DFT results

## AlGaIn2O6 (P-6m2), magnesium dopant on an indium site (MgIn), doped with 25% magnesium
PBE+D3(BJ) results
net spin moment of the cell: 1 μB
largest spin moment on one atom: 0.291 μB

## Al3GaO6 (R3), cadmium dopant on a gallium site (CdGa), 1 in every 4 substituted
PBE results
net spin moment of the cell: 1 μB
largest spin moment on one atom: 0.103 μB

## Nb2Li16N8O (R-3), carbon dopant on a nitrogen site (CN) (site 1 of 2), 1 in every 8 substituted
PBE results
net spin moment of the cell: 1 μB
largest spin moment on one atom: 0.275 μB

## NaLi4F5 (I4/mmm), zinc dopant on a lithium site (ZnLi) (site 1 of 2), 1 in every 20 substituted
PBEsol results
net spin moment of the cell: 1 μB
largest spin moment on one atom: 0.170 μB

## AlGaAs2 (Cm), neutral arsenic-site vacancy (VAs) (site 1 of 4), 32-atom supercell under -0.8% (100) biaxial strain ({0001} of the parent hexagonal lattice)
PBEsol results
remark: doubtful
net spin moment of the cell: 0.104 μB
largest spin moment on one atom: 0.009 μB

## ReNCl4 (I4), neutral Cl vacancy, 24-atom cell
PBE results
remark: doubtful
net spin moment of the cell: 0.000 μB
largest spin moment on one atom: 0.000 μB

## In4PAsSb2 (Pmm2), neutral antimony-site vacancy (VSb) (site 2 of 2), 32-site supercell
LDA results
remark: doubtful
net spin moment of the cell: 0.000 μB
largest spin moment on one atom: 0.000 μB

## CaPbF4 (R-3m), In substituting for Pb, under -1% of biaxial strain in the (0001) plane ({111} on the underlying cubic axes), 1 in 4
PBEsol results
net spin moment of the cell: 1 μB
largest spin moment on one atom: 0.473 μB

## Suzuki-type MnNa6Cl8, magnesium dopant on a sodium site (MgNa), doped with 16.7% magnesium
r²SCAN results
remark: doubtful: the moment doesn't fit the electron count, so bands are partly filled on this k-mesh
net spin moment of the cell: 4.283 μB
largest spin moment on one atom: 4.039 μB

## Sr3P4 (Cc), selenium dopant on a phosphorus site (SeP) (8-fold site), 1 in every 16 substituted
HSEsol results
remark: doubtful
net spin moment of the cell: 0.000 μB
largest spin moment on one atom: 0.000 μB

## thorium titanate (C2/c), neutral interstitial hydrogen atom (H_i), 36-site supercell
r²SCAN results
net spin moment of the cell: 1 μB
largest spin moment on one atom: 0.287 μB

## Ca2NI (R-3m), neutral N vacancy, 28-atom cell
PBEsol results
remark: doubtful: the moment doesn't fit the electron count, so bands are partly filled on this k-mesh
net spin moment of the cell: 0.545 μB
largest spin moment on one atom: 0.009 μB

## NbP2 (C2/m), neutral P vacancy (4-fold site), 36-atom cell
PBEsol results
remark: doubtful
net spin moment of the cell: 0.222 μB
largest spin moment on one atom: 0.025 μB

## Ba2ZrTiO6 (Fm-3m), neutral Ti vacancy, 40-atom cell
mBJ results
remark: doubtful: the moment doesn't fit the electron count, so bands are partly filled on this k-mesh
net spin moment of the cell: 3.354 μB
largest spin moment on one atom: 0.505 μB

## CsNC (Amm2), neutral nitrogen-site vacancy (VN), 36-site supercell
PBEsol results
net spin moment of the cell: 3 μB

## SnGeS2, Al substituting for Sn in a sheet, 25% Al
LDA results
net spin moment of the cell: 1 μB
largest spin moment on one atom: 0.531 μB

## rhombohedral aluminum carbide, neutral interstitial copper atom (Cu_i), 28-site supercell
LDA results
remark: doubtful
net spin moment of the cell: 0.000 μB
largest spin moment on one atom: 0.000 μB

## ilmenite-type ZnSnO3 (R-3), In substituting for Sn, 1 in 8
PBE results
net spin moment of the cell: 0.999 μB
largest spin moment on one atom: 0.076 μB

## ZnMgSSe (P3m1), antimony dopant on a sulfur site (SbS) (next to 4 Zn), 1 in every 12 substituted
LDA results
remark: doubtful: the moment doesn't fit the electron count, so bands are partly filled on this k-mesh
net spin moment of the cell: 0.556 μB
largest spin moment on one atom: 0.125 μB

## Mg3STe2 (P3m1), arsenic dopant on a tellurium site (AsTe) (site 1 of 2), 1 in every 8 substituted
r²SCAN results
remark: doubtful: the moment doesn't fit the electron count, so bands are partly filled on this k-mesh
net spin moment of the cell: 0.778 μB
largest spin moment on one atom: 0.229 μB

## wurtzite-stannite copper cadmium germanium sulfide (Pmn2_1), chlorine dopant on a sulfur site (ClS) (site 2 of 3), 1 in every 16 substituted
PW91 results
net spin moment of the cell: 0.936 μB
largest spin moment on one atom: 0.248 μB

## hafnium germanate (Cmmm), nitrogen dopant on an oxygen site (NO) (next to 1 Ge and 2 Hf), doped with 25% nitrogen
LDA results
net spin moment of the cell: 0.993 μB
largest spin moment on one atom: 0.484 μB

## germanium nitride (I-43d), carbon dopant on a nitrogen site (CN), doped with 12.5% carbon
SCAN results
net spin moment of the cell: 1 μB
largest spin moment on one atom: 0.274 μB

## Mg3PAs (Pmm2), neutral magnesium-site vacancy (VMg) (site 1 of 3), 30-site supercell
PBEsol results
remark: doubtful
net spin moment of the cell: 0.409 μB
largest spin moment on one atom: 0.043 μB

## tetragonal WO3 (P4/ncc), Nb substituting for W, 1 in 8
LDA results
remark: doubtful
net spin moment of the cell: 0.380 μB
largest spin moment on one atom: 0.044 μB

## Cd2GeSiO6 (R3), neutral cadmium-on-germanium antisite defect (CdGe), 40-site supercell
r2SCAN+rVV10 results
net spin moment of the cell: 2 μB
largest spin moment on one atom: 0.224 μB

## CuLi5O2S (P4/mmm), arsenic dopant on a sulfur site (AsS), 1 in every 4 substituted
r2SCAN+rVV10 results
remark: doubtful
net spin moment of the cell: 0.333 μB
largest spin moment on one atom: 0.112 μB

## Ta2LiNaO6 (R3), magnesium dopant on a lithium site (MgLi), 1 in every 4 substituted
PBEsol results
remark: doubtful
net spin moment of the cell: 0.248 μB
largest spin moment on one atom: 0.054 μB

## InSb (P3m1), neutral In-on-Sb antisite, 36-atom cell
HSE06 results
remark: doubtful
net spin moment of the cell: 0.000 μB

## calcium bromide, neutral bromine-site vacancy (VBr) in a sheet, 36-site supercell
r²SCAN results
net spin moment of the cell: 1 μB
largest spin moment on one atom: 0.051 μB

## YLa3O6 (Pm), fluorine dopant on an oxygen site (FO) (site 6 of 6), doped with 8.33% fluorine
LDA results
remark: doubtful
net spin moment of the cell: 0.000 μB
largest spin moment on one atom: 0.000 μB

## 2H-SiC (P63mc), Al substituting for Si, 1 in 18
PBE results
remark: doubtful
net spin moment of the cell: 0.271 μB
largest spin moment on one atom: 0.019 μB